Computed values

- Y₂TaTe₅ (P1̄, #2): r²SCAN+rVV10 formation energy -1.15 eV/atom
- Tl₂Se (P31m, #157): HSE06+D3 formation energy -0.36 eV/atom [measured: Tl2Se (phase not stated): formation enthalpy -22.12 kcal/mol (298 K)]
- LaMg3InAs4 (R3m): r²SCAN+rVV10 formation energy -0.90 eV/atom
- NdInVN₃ (Imm2, #44): DFT (r2SCAN) formation energy -0.97 eV/atom
- Ca₅GeP₂ (Pnma, #62): DFT (r2SCAN) formation energy -1.06 eV/atom
- Sr₄RuO₆ (R3̄c, #167): DFT (r2SCAN) formation energy -2.58 eV/atom
- Fe₂NiCu (P4/mmm, #123): DFT (r2SCAN) formation energy 0.02 eV/atom
- CaAg₄O₃ (P1̄, #2): DFT (r2SCAN) formation energy -0.90 eV/atom